compound  symmetry  system  method  substitutional energy [eV]
CuPtBa2  R3m, #160  Zr replacing Ba (Zr(Ba)) (site 1 of 2), on 1 of 14 sublattice sites  r2SCAN  1.11